First-principles data

Task: estimate the RPBE result for pyrite-type platinum diantimonide [Pa-3].
Answer: mean density of states in a window of roughly ±0.4 eV centred on EF 0.170 states/eV per atom

Q: What does r2SCAN+rVV10 give for TaW2MoS8 [Pmm2] (-1% uniaxial strain along [100])?
A: The mean density of states in a window of roughly ±0.4 eV centred on EF is 0.248 states/eV per atom, the E_strained − E_unstrained is 1.361 meV per atom and the uniaxial tensile stress (negative in compression) is -2.304 GPa.

Q: What does PBE give for Pd3Al7 [Im-3m] (remark: doubtful)?
A: The mean density of states in a window of roughly ±0.4 eV centred on EF is 0.247 states/eV per atom.

Task: estimate the r2SCAN result for Ni8GeSi3 [Pm] (-3.6% uniaxial strain along [001]).
Answer: mean density of states in a window of roughly ±0.4 eV centred on EF 0.384 states/eV per atom

Task: estimate the rev-vdW-DF2 result for MoReSn2Se8 [P3m1].
Answer: mean density of states in a window of roughly ±0.4 eV centred on EF 0.427 states/eV per atom

Q: What does r2SCAN give for Hf2Si4CGe5 [P3m1]?
A: The mean density of states in a window of roughly ±0.4 eV centred on EF is 0.532 states/eV per atom.

Task: estimate the LDA result for Co3Ni2Si10 [C2/m] (+2.25% shear strain between [010] and [001]).
Answer: mean density of states in a window of roughly ±0.4 eV centred on EF 0.208 states/eV per atom, E_strained − E_unstrained 1.439 meV per atom and shear stress τ 1.656 GPa

Q: What does LDA give for ordered Sn0.4375Ge0.1875Si0.375 [Pm]?
A: The mean density of states in a window of roughly ±0.4 eV centred on EF is 0.150 states/eV per atom.

Task: estimate the r2SCAN result for VW2MoSi8 [P2/m] (+2% biaxial strain in the (010) plane).
Answer: mean density of states in a window of roughly ±0.4 eV centred on EF 0.245 states/eV per atom, E_strained − E_unstrained 17.79 meV per atom and average in-plane stress (σxx + σyy)/2 (tensile > 0) 10.29 GPa

Task: estimate the PBEsol result for Mo7RuN8 [P-3m1].
Answer: mean density of states in a window of roughly ±0.4 eV centred on EF 0.483 states/eV per atom

Q: What does PBE give for RuPdSi4 [R-3m] (-1% biaxial strain in the (0001) plane)?
A: The mean density of states in a window of roughly ±0.4 eV centred on EF is 0.340 states/eV per atom, the E_strained − E_unstrained is 1.888 meV per atom and the average in-plane stress (σxx + σyy)/2 (tensile > 0) is -1.908 GPa.

Task: estimate the LDA result for Mo3ReS8 [P-6m2] (-4.5% uniaxial strain along [1-100], other dimensions held).
Answer: mean density of states in a window of roughly ±0.4 eV centred on EF 0.227 states/eV per atom